Simulation summary

| Formula | Functional | Remark | Result |
|---|---|---|---|
| Im-3m W(111) on Fm-3m ThO2(111) | r²SCAN+rVV10 with HSE06 band edges | this method failed a lab check: a barrier's change between two metals on one substrate | n-SBH 1.54 eV; p-SBH 4.49 eV |
| α-SrBr2(001)/cubic Si(100) interface, lattice match 2 | r²SCAN+rVV10 with HSE06 band edges | - | valence band step from the substrate to the film -3.30 eV; conduction band step from the substrate to the film 1.10 eV |